Simulation summary

compound & system & method & remark & internuclear distance of the fluorine-tungsten bond [Å] & interatomic distance of the F-Ti bond (adsorbate to substrate) [Å] & z coordinate relative to the highest non-hydrogen atom of the slab without adsorbate [Å] \\
\hline
bare TiN(100) & F atom (in F5W; bonded to W, and to Ti of the surface; one of 4 alike) of the adsorbed product of the step WF6 → WF5* + F*, coverage 0.86 per nm² & r2SCAN+rVV10 & the program warned about the relaxation's electronic state; the product may have lower forms & 2.03 & 2.07 & 2.0 \\